Computed values

DFT-PBEsol run on ordered GeS₀.₅Se₁.₅ (space group C2, no. 5), substitutional Br on the Se site (site 1 of 2), +2% (100) epitaxial strain ({001} in tetragonal indexing), dopant fraction 1/18 finished: net spin moment of the cell = 0.977 μB, largest spin moment on one atom = 0.079 μB
DFT (LDA) run on ordered Mg₀.₅Hg₀.₅S (space group R3m, no. 160), substitutional N on the S site (next to 1 Hg and 3 Mg), 25% nitrogen-substituted, +1.5% equibiaxial strain in (0001) ∥ cubic {111} finished: net spin moment of the cell = 1 μB
DFT-PBEsol run on ordered In₀.₈Ga₀.₂P₀.₆As₀.₄ (space group Cm, no. 8), neutral antisite P on the In sublattice (site 1 of 4), supercell of 30 atoms (remark: doubtful) finished: net spin moment of the cell = 0.102 μB, largest spin moment on one atom = 0.015 μB
PBE+D3(BJ) run on ScSb₃Se₄Te₂ (space group Cm, no. 8), neutral Sb vacancy (site 2 of 3), supercell of 30 atoms (remark: doubtful) finished: net spin moment of the cell = 0.011 μB, largest spin moment on one atom = 0.001 μB
DFT-PBEsol run on Cd₆S₅Te (space group P3m1, no. 156), substitutional Li on the Cd site (site 4 of 6), dopant: Li, 4.17% (remark: doubtful: the moment doesn't fit the electron count, so bands are partly filled on this k-mesh) finished: net spin moment of the cell = 0.557 μB, largest spin moment on one atom = 0.059 μB
DFT-PBEsol run on Mg2ZnO3 (space group I4/mmm), Li substituting for Mg, under +1.6% of biaxial strain in the (001) plane, 25% Li (remark: doubtful) finished: net spin moment of the cell = 0.428 μB, largest spin moment on one atom = 0.097 μB
DFT-r2SCAN run on GaAl₅Sb₆ (space group Cm, no. 8), neutral Sb vacancy (site 6 of 6), supercell of 36 atoms (remark: doubtful) finished: net spin moment of the cell = 0.250 μB, largest spin moment on one atom = 0.032 μB
DFT (LDA) run on ZnSiO₃ (space group R32, no. 155), substitutional Ga on the Si site, 1 in every 8 substituted (remark: doubtful) finished: net spin moment of the cell = 0.258 μB, largest spin moment on one atom = 0.022 μB
DFT-PBE run on Zn₂GeO₄ (space group I4̄2d, no. 122), neutral Zn vacancy, supercell of 28 atoms finished: net spin moment of the cell = 2 μB, largest spin moment on one atom = 0.155 μB
DFT-PBE run on GeSe₂ (space group Fdd2, no. 43), substitutional Sb on the Ge site (site 1 of 2), dopant: Sb, 16.7% finished: net spin moment of the cell = 1 μB, largest spin moment on one atom = 0.141 μB
DFT-PBE run on Si2CO6 (space group C2), N substituting for C, 1 in 4 (remark: doubtful) finished: net spin moment of the cell = 1 μB
DFT-r2SCAN run on fergusonite YNbO₄ (space group C2/c, no. 15), substitutional N on the O site (3-fold site), dopant: N, 12.5% finished: net spin moment of the cell = 1 μB, largest spin moment on one atom = 0.531 μB
DFT-PBEsol run on ordered In₀.₅Ga₀.₅AlO₃ (space group R3, no. 146), substitutional Pb on the In site, 1 in every 4 substituted finished: net spin moment of the cell = 0.926 μB, largest spin moment on one atom = 0.204 μB
DFT-r2SCAN run on Cd₂HgS₂Te (space group P3m1, no. 156), substitutional P on the S site (next to 3 Cd and 1 Hg), 1 in every 8 substituted (remark: doubtful: the moment doesn't fit the electron count, so bands are partly filled on this k-mesh) finished: net spin moment of the cell = 0.554 μB, largest spin moment on one atom = 0.082 μB
DFT (LDA) run on rutile TiO₂, neutral O vacancy, supercell of 24 atoms (remark: doubtful) finished: net spin moment of the cell = 0.418 μB, largest spin moment on one atom = 0.101 μB
PBE+D3(BJ) run on TiSnF₈ (space group Cmmm, no. 65), substitutional Bi on the Ti site, 1 in every 4 substituted finished: net spin moment of the cell = 1 μB, largest spin moment on one atom = 0.213 μB
HSEsol run on 2H epsilon-GaSe, neutral H at an interstitial site, supercell of 32 atoms (remark: doubtful) finished: net spin moment of the cell = 0.500 μB, largest spin moment on one atom = 0.123 μB
DFT-r2SCAN run on 8H-ZnS (space group P6₃mc, no. 186), neutral Zn vacancy (site 2 of 4), supercell of 48 atoms (remark: doubtful: the moment doesn't fit the electron count, so bands are partly filled on this k-mesh) finished: net spin moment of the cell = 1.58 μB, largest spin moment on one atom = 0.212 μB
DFT-PBEsol run on ordered WSe₁.₅S₀.₅, substitutional As on the S site in a sheet, dopant: As, 25% (remark: doubtful: the moment doesn't fit the electron count, so bands are partly filled on this k-mesh) finished: net spin moment of the cell = 0.547 μB, largest spin moment on one atom = 0.064 μB
DFT (LDA) run on nevskite (BiSe), substitutional Pb on the Bi site (site 2 of 3), 1 in every 18 substituted (remark: doubtful) finished: net spin moment of the cell = 0.001 μB, largest spin moment on one atom = 0.000 μB
DFT-HSE06 run on AgI (space group I4̄m2, no. 119), substitutional Se on the I site, biaxial ε∥ = +3% on (001), doping level 1/16 (remark: doubtful) finished: net spin moment of the cell = 1 μB
r2SCAN+D4 run on ordered CsI₀.₅Br₀.₅ (space group P4/mmm, no. 123), substitutional Te on the Br site, 1 in every 8 substituted finished: net spin moment of the cell = 1 μB, largest spin moment on one atom = 0.453 μB
DFT-PBE run on In₂NP (space group R3m, no. 160), neutral P vacancy (site 2 of 2), supercell of 32 atoms (remark: doubtful) finished: net spin moment of the cell = 0.032 μB, largest spin moment on one atom = 0.002 μB
PBE+D3(BJ) run on alpha-Si3N4 (space group P31c), C substituting for N (site 4 of 4), 1 in 16 finished: net spin moment of the cell = 1 μB, largest spin moment on one atom = 0.823 μB
DFT-r2SCAN run on ordered In₀.₅Al₀.₅N (space group Cm, no. 8), neutral In vacancy (site 3 of 3), supercell of 36 atoms finished: net spin moment of the cell = 3 μB, largest spin moment on one atom = 0.641 μB
PBE+D3(BJ) run on InGaZnO4 (space group R3m), Pb substituting for Ga, 1 in 4 (remark: doubtful) finished: net spin moment of the cell = 0.018 μB, largest spin moment on one atom = 0.003 μB
DFT (LDA) run on wurtzite AlN, substitutional Sn on the Al site, 1 in every 18 substituted finished: net spin moment of the cell = 0.926 μB, largest spin moment on one atom = 0.144 μB
DFT-PBE run on LiOH, neutral Li vacancy in a sheet, supercell of 24 atoms finished: net spin moment of the cell = 1 μB, largest spin moment on one atom = 0.075 μB
HSE06+D3(BJ) run on Al3P2As (space group P1), neutral P vacancy (site 4 of 4), 24-atom cell (remark: doubtful) finished: net spin moment of the cell = 0.500 μB, largest spin moment on one atom = 0.058 μB
SCAN run on cubic perovskite RbMgF3 (space group Pm-3m), neutral F vacancy, 35-atom cell finished: net spin moment of the cell = 1 μB, largest spin moment on one atom = 0.039 μB
PW91 run on CrF₃ (space group R3̄c, no. 167), substitutional Co on the Cr site, 1 in every 8 substituted (remark: doubtful: the moment doesn't fit the electron count, so bands are partly filled on this k-mesh) finished: net spin moment of the cell = 23.79 μB, largest spin moment on one atom = 2.804 μB
DFT-r2SCAN run on AlSb (space group P3m1, no. 156), neutral Al vacancy, biaxial ε∥ = -0.75% on (0001), 36 atoms/cell (remark: doubtful) finished: net spin moment of the cell = 0.239 μB, largest spin moment on one atom = 0.032 μB